r2SCAN predicts that La2Ir4SnAs3 (space group P-4m2) has an average La Bader charge of 1.61 e, an average Ir Bader charge of -0.87 e, an average Sn Bader charge of 0.67 e and an average As Bader charge of -0.13 e.

r2SCAN gives GaNiPdPt (space group F-43m, #216) a N(EF) including spin-orbit coupling of 0.58 per eV per atom.